Computed values

Task: estimate the RPBE ΔSCF on r2SCAN+rVV10 geometries result for a Si atom (bonded to N and 3 C; one of 2 alike) of intact adsorbed SiMe3(NHSiMe3) on bare W(110) (coverage 0.88 per nm²) (remark: its lab check passed, but had no case like this; at best metastable, as a reacted form is lower).
Answer: Si 2p3/2 BE (vs. EF, one-point calibration to experiment) 101.14 eV

Task: estimate the LDA result for SrTiO₃ (perovskite, 8 f.u. cell, 4 Ca in place of Sr) ((001)-oriented film, -1% biaxial epitaxial strain, one SQS supercell, Pm symmetry, apc ≤ bpc) (remark: not checked against measurements; the perovskite cell's tilts and polarity may come from its cation order; for one orientation of the dopants; omits the quantum motion that keeps real SrTiO3 non-polar; includes local shifts around the defects).
Answer: average polar shift of Ti in the a direction 0.000 Å, average polar displacement of Ti along b 0.010 Å and average polar shift of Ti in the c direction 0.088 Å

Task: estimate the HSE06-D3(BJ)//r2SCAN+rVV10 result for the reaction SiHCl3(g) → SiCl3* + H* (dissociative adsorption; SiCl3 goes to the C atom and H to the Si atom) at an atom of a step's edge and the lower terrace's nearest (bare C and bare Si) on otherwise H-covered 4H-SiC(0001) with bilayer steps (2.62 nm² cell) (remark: r2SCAN+rVV10 missed its lab check on barriers).
Answer: ΔE‡ (from the adsorbed state) 0.01 eV, ΔETS with reactants at infinite separation as reference -0.57 eV, activation energy for the back reaction 2.48 eV and overall kinetic barrier (largest cumulative energy climb between any state and a later one) 0.01 eV

Task: estimate the r2SCAN-D4//ωB97X-D3(BJ) result for the gas-phase dissociative ionization e⁻ + AuMe(PF3) → AuMe + PF3⁺ + 2 e⁻ (remark: not checked against measurements).
Answer: 0 K thermochemical threshold energy 12.63 eV

Task: estimate the PBEsol result for Rh incorporated on the Co sublattice in fluorite-type CoSi₂ [Fm3̄m] (remark: not checked against measurements).
Answer: trace of the relaxation volume tensor 6.7 Å3, dE_f/dε for biaxial strain in the (001) plane, tension positive -64 meV/% and formation energy change per unit tensile strain under [100] uniaxial stress -20 meV/%

Q: What does transition-state theory on r2SCAN+rVV10 give for bis(ethylcyclopentadienyl)ruthenium adsorbed on a full inhibitor layer of 3-hexyne (bound by hexyne → C6H9* + ½ H2; 2.8 per nm²) on bare (100) face of TiN (surface cell area 1.78 nm², p = 10 Pa) (remark: not checked against measurements; its electronic state is in doubt; with estimated vibrations)?
A: The log10 θeq of the intact molecule at 250 °C, neglecting reactions is -7.9.

Q: What does rev-vdW-DF2//r2SCAN+rVV10 give for the etch step (*O)3SiCl + H2O(g) → (*O)3Si(OH) + HCl(g) (H2O replacing Cl) on α-cristobalite SiO2(101) with 4.9 single silanols per nm² (1.63 nm² cell) (remark: not checked against measurements)?
A: The energy of adsorption before reaction (negative = favourable) is -0.70 eV, the reaction energy from separated reactants to separated products is -0.18 eV, the ΔE (separated reactants → adsorbed products) is -0.59 eV and the energy required to desorb the volatile reaction product is 0.41 eV.

Q: What does harmonic transition-state theory on optB88-vdW//rev-vdW-DF2 give for N₂H₄(ads) → 2 NH₂(ads) on Mo(110) with 6.2 preadsorbed Br atoms per nm² (simulation cell of 1.12 nm² in the surface plane) (remark: the same calculation in rev-vdW-DF2 missed its lab check on clean surfaces' barriers)?
A: The base-10 logarithm of the forward reaction rate constant in s⁻¹ at 200 °C is 8.8, the base-10 logarithm of the forward reaction rate constant in s⁻¹ at 300 °C is 9.6, the base-10 logarithm of the forward reaction rate constant in s⁻¹ at 400 °C is 10.2 and the 300 °C reverse rate constant per site at unit coverages, log10(k/s⁻¹) is -13.6.

Task: estimate the LAK on r2SCAN geometries result for an O atom (bonded to 3 In and 1 Zn at 1.95 to 2.31 Å) in amorphous In-Ga-Zn oxide (In:Ga:Zn = 3:1:2) (defect-free, quenched sample 5) (remark: such values missed their lab check; a learned potential made the glass).
Answer: ¹⁷O quadrupole coupling C_Q (eQV_zz/h) 2.14 MHz

Q: What does rev-vdW-DF2//r2SCAN+rVV10 give for 1.3 nm⁻² HCl adsorbed on β-Si₃N₄(0001) with 6.0 nm⁻² NH₂ and 6.0 nm⁻² NH (lateral cell area of 1.50 nm²)?
A: The change in vacuum level on surface modification, aligned to the potential in the slab interior is 1.67 eV.

Task: estimate the r2SCAN result for brittle cleavage parallel to the (210) crystallographic plane of Cu [Fm3̄m] (split where the atomic layer spacing is 0.80 Å).
Answer: decohesion stress at 0.15 Å opening without atomic relaxation 12.3 GPa, decohesion stress at 0.3 Å opening without atomic relaxation 18.9 GPa, decohesion stress at 0.45 Å opening without atomic relaxation 21.9 GPa, decohesion stress at 0.6 Å opening without atomic relaxation 22.9 GPa, decohesion stress at 0.8 Å opening without atomic relaxation 22.1 GPa and decohesion stress at 1.05 Å opening without atomic relaxation 19.4 GPa

Q: What does PBEsol on HSE06 geometries give for interstitial C (charge +1; spin moment 1 μB; 7.3 Å into the 4H-SiC from the interface; nearest its centre are C at 0.0 Å, C at 1.3 Å and Si at 1.8 Å) in a stack of 4H-SiC(112̄0)/SiO₂ interface structure (remark: atoms' shifts narrowly missed their lab check; one small model of the interface)?
A: The mean initial-state C 1s core-level shift (CLS) in binding energy due to the defect for 4 atoms at 3.1 Å from its centre is 0.60 eV, the defect-induced initial-state Si 2p CLS of a single atom at 3.1 Å from the centre of the defect is 0.38 eV and the defect-induced initial-state Si 2p CLS of a single atom at 3.4 Å from the centre of the defect is 0.43 eV.